r2SCAN+D3(BJ) run on Hf2S4Se4TaV (C2/m) finished: density of states N(E) averaged over approximately EF ± 0.4 eV = 0.237 states/eV per atom, DOS spin polarization near EF = 71.74 %, maximum zone-centre phonon frequency ω_max of the modelled cell = 342.4 cm⁻¹, largest local spin magnetic moment μ_spin = 1.795 μ_B
PET-OMAD-S (machine-learned potential) run on ordered TlBr0.6I0.4 (C2/m) finished: average volume per atom = 37.5 Å3/atom